Simulation summary

Mn₂Fe₃B₂ [I4₁/amd, no. 141]; r²SCAN; net magnetization 1.69 μB per atom
Hf₆NiGaSb [P6̄, no. 174], (101̄0) slab, without spin polarization; r²SCAN; surface energy 1.88 J m-2
cubic HoTe(100) on cubic SrS(100); r2SCAN+rVV10 with HSE06 band edges (remark: this method failed a lab check: a barrier's change between two metals on one substrate; 4f levels left out); barrier height ΦBn 0.138 eV; barrier height ΦBp 3.28 eV
cubic Ge(110) with a zinc-blende BeTe(110) overlayer; r2SCAN+rVV10; W_sep 1.60 J m-2; minimum atom–atom distance between film and substrate 2.24 Å; interface dipole -0.406 eV
rhombohedral NaBiO₃(0001)/trigonal BaSb₂O₆(112̄0) stack; r2SCAN+rVV10 with HSE06 band edges; valence-band offset (NaBiO₃ minus BaSb₂O₆) 0.797 eV; conduction-band offset (NaBiO₃ minus BaSb₂O₆) -1.43 eV
Sb on Ga2AsSb(110); r²SCAN; interfacial energy σ 0.576 J m-2
Al₀.₇Nb₀.₃O₁.₈ gate dielectric on GaN; r2SCAN with hybrid band edges (remark: a learned potential made the glass; this method failed a lab check: barrier for electrons); conduction band discontinuity (Al₀.₇Nb₀.₃O₁.₈ minus GaN) 1.50 eV
Cd₂TeF₂ [P3̄m1, no. 164]; r2SCAN+rVV10; heat of formation -1.61 eV per atom
rhombohedral NaErS₂(0001) with a hexagonal InN(101̄0) overlayer; r2SCAN+rVV10; W_sep 0.868 J m-2; minimum atom–atom distance between film and substrate 2.42 Å; interface dipole 2.43 eV
Im-3m Cr(110) on F-43m BeS(110); r2SCAN+rVV10; minimum atom–atom distance between film and substrate 2.31 Å; interface dipole 0.593 eV
P42/mnm RuO2(100) on C2/m NbSb2(001); r2SCAN+rVV10; W_sep 3.40 J m-2; minimum atom–atom distance between film and substrate 1.91 Å; CPD 2.06 eV
orthorhombic SrHfO₃(010) with an orthorhombic FeAl₃Si₂(001) overlayer; r2SCAN+rVV10 (remark: this method failed a lab check: work of separation); W_sep 2.22 J m-2